First-principles data

Task: estimate the r2SCAN meta-GGA result for CuGeON (space group Pmc21).
Answer: isochoric specific heat at 298 K 0.437 J/(g K)

Task: estimate the r2SCAN meta-GGA result for defect chalcopyrite ZnGa2S4 (space group I-4).
Answer: isochoric specific heat at 298 K 0.466 J/(g K)

Task: estimate the r²SCAN+rVV10 result for Sr3AlSb3 (space group Cmce).
Answer: isochoric specific heat at 298 K 0.256 J/(g K)

Task: estimate the r²SCAN+rVV10 result for ZnMnIn4S8 (space group Cm).
Answer: isochoric specific heat at 298 K 0.381 J/(g K)

Q: What does r2SCAN meta-GGA give for Na3VOS3 (space group Cmc21)?
A: The isochoric specific heat at 298 K is 0.753 J/(g K).

Task: estimate the r²SCAN+U result for LiCo2O4 (space group P2/m).
Answer: isochoric specific heat at 298 K 0.641 J/(g K)

Q: What does r²SCAN+U give for Sc2VMoO6 (space group R3)?
A: The isochoric specific heat at 298 K is 0.572 J/(g K).

Q: What does r2SCAN meta-GGA give for yavapaiite-type BaGe(PO4)2?
A: The isochoric specific heat at 298 K is 0.486 J/(g K).

Q: What does r²SCAN+rVV10 give for CuGaI3Br (space group P1)?
A: The isochoric specific heat at 298 K is 0.244 J/(g K).

Q: What does r2SCAN meta-GGA give for Ca3Ga3TaSi2O14 (CTGS) (space group P321)?
A: The isochoric specific heat at 298 K is 0.520 J/(g K).

Task: estimate the r²SCAN+rVV10 result for Cs2RbPaSe4 (space group P2/m).
Answer: isochoric specific heat at 298 K 0.217 J/(g K)

Q: What does r2SCAN meta-GGA give for K2Be(C2O4)2 (space group Pnma)?
A: The isochoric specific heat at 298 K is 0.856 J/(g K).